Computed values

According to BEEF-vdW on rev-vdW-DF2 geometries, an ordered monolayer of the thiol C6HF5S (R-SH → RS* + ½ H2, R = pentafluorophenyl) on clean Cu(111) (2-molecule cell, 3.64 molecules/nm²) (remark: not checked against measurements) has a substrate workfunction (WF) before SAM deposition of 5.00 eV.